r²SCAN predicts that In6Ga2Sn (C2/m, no. 12) has a unscreened plasma energy of free electrons of 7.66 eV, a least unscreened plasma energy over polarisations of 6.20 eV, a lowest plasmon of 11.67 eV, a plasmonic quality −ε1/ε2 at 633 nm of 2.3, a sunlight absorbed by an opaque piece of 11 % and a daylight through a 10 nm film of 13 %.
r²SCAN gives Sr2IrPd3Ga4 (P-4m2) a unscreened plasma energy of free electrons of 4.11 eV, a least unscreened plasma energy over polarisations of 3.33 eV, a lowest plasmon of 12.41 eV, a plasmonic quality −ε1/ε2 at 633 nm of 0.79, a sunlight absorbed by an opaque piece of 32 % and a daylight through a 10 nm film of 33 %.
r²SCAN gives Zr2NbAl (Cmcm, no. 63) a unscreened plasma energy of free electrons of 3.02 eV, a least unscreened plasma energy over polarisations of 2.81 eV, a lowest plasmon of 17.22 eV, a sunlight absorbed by an opaque piece of 41 %, a daylight through a 10 nm film of 19 % and a width of hyperbolic range of 0.00 eV.
r²SCAN predicts that La8CuSi2 (C2/m, no. 12) has a unscreened plasma energy of free electrons of 2.14 eV, a least unscreened plasma energy over polarisations of 1.65 eV, a lowest plasmon of 11.62 eV, a plasmonic quality −ε1/ε2 at 633 nm of 0.30, a sunlight absorbed by an opaque piece of 37 % and a daylight through a 10 nm film of 23 %.